First-principles data

hybrid DFT (HSE06) predicts that an Al₂InGa₃Sb₆(101̄0) slab [P31m] (thickness t = 6.6 Å) has a theoretical lowest direct bandgap of 1.450 eV. DFT (LDA) predicts that a Nb₂Mo₃(110) slab [C2/m] (thickness t = 12.7 Å) has an electronic density of states near the Fermi level (within about 0.2 eV) of 0.808 states/eV per atom. PBE+SOC predicts that a slab model of the (110) surface of cesium (thickness ~8 Å, Rb replacing the outermost Cs atoms) has an electronic density of states near the Fermi level (within about 0.2 eV) of 0.768 states/eV per atom. DFT-PBE predicts that Sc₂TaNbN₄O₂ [Amm2] (remark: doubtful) has an effective mass of electrons of 0.43 m_e. SevenNet-0 (machine-learned potential) predicts that the O(N) defect (next to 3 Sc and 3 Y) in Y₂Sc₃N₅ [C2/m] (1 of 15 replaced) has a substitutional energy of -2.98 eV. DFT-PBE gives SiSbAsO₇ [P6₃] an effective mass of electrons of 0.50 m_e. PET-OMat-S (machine-learned potential) gives a MoSi2-type Hf₂Cu(100) slab (thickness t = 6.3 Å) a surface energy of 1.93 J m⁻². PBE+D3(BJ) gives a two-dimensional (2D) nanosheet of HfSnS₂Se₂ [Pm] (thickness 1 layer) (remark: doubtful) an E_vac − EF of 5.82 eV.